Computed values

Formula & Symmetry & Case & Theory & Remark & Result \\
\hline
CaRuSn intermetallic & - & thin film exposing the (100) face, film thickness ~9 Å, plane indexed on the ordered lattice, Sr replacing the outermost Ca atoms & r²SCAN & - & DOS within ~0.2 eV of E$_{F}$ 0.592 states/eV per atom \\
barium nickel germanide (Ba$_{2}$NiGe) & No. 160 & - & rev-vdW-DF2 & - & DOS within ~0.2 eV of E$_{F}$ 0.797 states/eV per atom; ⟨v$_{F}$⟩ 2.614 10⁵ m/s \\
HfTaMn$_{2}$ intermetallic & No. 123 & (110) slab, 4.3 Å slab & r²SCAN & - & DOS within ~0.2 eV of E$_{F}$ 0.956 states/eV per atom; spin polarization around the Fermi energy -30.32 %; largest on-site spin moment 2.655 Bohr magnetons \\
C$_{2}$PSiZr$_{4}$(11$\bar{2}$0) surface & No. 187 & 6.7 Å slab & HSE12 & - & DOS within ~0.2 eV of E$_{F}$ 0.392 states/eV per atom \\
TaWMo$_{2}$ intermetallic & No. 123 & (110) slab, 6.7 Å slab & LDA & doubtful & DOS within ~0.2 eV of E$_{F}$ 1.068 states/eV per atom \\
tungsten molybdenum germanide (WMoGe$_{4}$) & No. 65 & - & r²SCAN+SOC & - & DOS within ~0.2 eV of E$_{F}$ 0.185 states/eV per atom \\
Ti$_{3}$Bi intermetallic & No. 140 & (100) slab, 10.7 Å slab & r²SCAN+D3(BJ)+SOC & - & DOS within ~0.2 eV of E$_{F}$ 1.244 states/eV per atom \\
C$_{2}$NZr$_{6}$ & - & thin film exposing the (101) face, ~10 Å thick ({301} of the parent tetragonal lattice), outermost C replaced by Ge & GGA-PBEsol & - & DOS within ~0.2 eV of E$_{F}$ 0.926 states/eV per atom \\
zirconium zinc antimonide (Zr$_{4}$ZnSb) & No. 124 & (101) slab, 4.3 Å slab & GGA-PBEsol & - & DOS within ~0.2 eV of E$_{F}$ 1.170 states/eV per atom \\
NbPt$_{6}$Ni$_{2}$ intermetallic & No. 12 & - & GGA-PBEsol & - & DOS within ~0.2 eV of E$_{F}$ 0.960 states/eV per atom; Voigt–Reuss–Hill shear modulus 97.80 GPa; Young's modulus (Voigt–Reuss–Hill average) 261.6 GPa; ν$_{H}$ 0.337; polycrystalline longitudinal sound velocity 4.722 km s⁻¹; transverse sound velocity v$_{t}$ of the polycrystalline aggregate 2.339 km s⁻¹ \\
iron germanide (Fe$_{3}$Ge) & No. 221 & (111) slab, 4.2 Å slab & GGA-PBEsol & - & DOS within ~0.2 eV of E$_{F}$ 1.209 states/eV per atom; largest on-site spin moment 2.275 Bohr magnetons \\
SrRhAuGa$_{2}$ intermetallic & No. 129 & (110) slab, 6.5 Å slab & GGA-PBEsol & - & DOS within ~0.2 eV of E$_{F}$ 0.535 states/eV per atom \\
NbF4 & I4/mmm & sheet, 1 layer & LDA & doubtful: the average over energy may be far from the value at the Fermi level itself, and can even change the other way & DOS within ~0.2 eV of E$_{F}$ 0.564 states/eV per atom \\
barium silver antimonide (BaAg$_{4}$Sb$_{2}$) & No. 136 & (100) slab, 4.2 Å slab & WC & - & DOS within ~0.2 eV of E$_{F}$ 0.248 states/eV per atom \\
Ba$_{8}$AuIn$_{2}$ intermetallic & No. 12 & (001) slab, 22.7 Å slab & GAM & - & DOS within ~0.2 eV of E$_{F}$ 1.322 states/eV per atom \\
CaLa$_{2}$Ni$_{4}$Ga$_{2}$ intermetallic & No. 12 & (010) slab, 4.1 Å slab & BEEF-vdW & - & DOS within ~0.2 eV of E$_{F}$ 0.658 states/eV per atom \\
Fe$_{2}$NiGa intermetallic & No. 139 & (100) slab, 5.2 Å slab & GGA-PBEsol & - & DOS within ~0.2 eV of E$_{F}$ 1.016 states/eV per atom; spin polarization around the Fermi energy -64.10 %; largest on-site spin moment 2.653 Bohr magnetons \\
NiAs-type scandium monotelluride(11$\bar{2}$0) surface & No. 194 & 6.1 Å slab & HSE & - & DOS within ~0.2 eV of E$_{F}$ 0.449 states/eV per atom \\
GdRu2B2 & Fddd & (001) surface, 7.3 Å film & HSE & - & DOS within ~0.2 eV of E$_{F}$ 0.249 states/eV per atom; spin polarization around the Fermi energy 9.35 %; largest on-site spin moment 7.072 Bohr magnetons \\
manganese nickel germanide (MnNi$_{4}$Ge) & No. 12 & (100) slab, 15.0 Å slab & HSEsol & - & DOS within ~0.2 eV of E$_{F}$ 0.258 states/eV per atom; spin polarization around the Fermi energy 1.72 %; largest on-site spin moment 3.889 Bohr magnetons \\
TaFe intermetallic & No. 221 & (110) slab, 6.4 Å slab & HSE & - & DOS within ~0.2 eV of E$_{F}$ 0.570 states/eV per atom; spin polarization around the Fermi energy -2.40 %; largest on-site spin moment 2.364 Bohr magnetons \\
scandium ruthenium phosphide (Sc$_{6}$RuP$_{2}$) & No. 189 & (10$\bar{1}$0) slab, 12.4 Å slab & HSEsol+SOC & - & DOS within ~0.2 eV of E$_{F}$ 0.629 states/eV per atom \\
Mg$_{4}$Zr$_{5}$ intermetallic & No. 139 & (100) slab, 9.4 Å slab & HSE & - & DOS within ~0.2 eV of E$_{F}$ 0.761 states/eV per atom \\
ZrMoN & P4/nmm & (100) surface, 11.2 Å film & HSE & - & DOS within ~0.2 eV of E$_{F}$ 0.388 states/eV per atom \\